Computed values

monoclinic SrGeMoO$_{5}$ [C2/c, #15]; r2SCAN+U; valence-band separation E$_{v1}$ − E$_{v2}$ within the VBM spin channel: 0.00 eV
rhombohedral Cs$_{4}$MnF$_{6}$ [R$\bar{3}$c, #167]; r2SCAN+U; valence-band separation E$_{v1}$ − E$_{v2}$ within the VBM spin channel: 0.00 eV; magnitude of the VBM offset between spin channels: 2.45 eV